Calculated properties

1. BaBiCuTe3 (#63), fixed BaYCuTe3 cell: DFT (r2SCAN) photon energy at which the absorption coefficient reaches 10 μm⁻¹ 1.788 eV, reflectance at 589 nm 44.86 %, real refractive index (589 nm) 4.763, k at 589 nm 1.157, real refractive index (193 nm) 1.199, k at 193 nm 1.933
2. PbTiAs2O8 (#12), fixed BaTiAs2O8 cell: TASK photon energy at which the absorption coefficient reaches 10 μm⁻¹ 4.185 eV, reflectance at 589 nm 10.03 %, real refractive index (589 nm) 1.927, k at 589 nm 0.000, real refractive index (193 nm) 2.148, k at 193 nm 0.554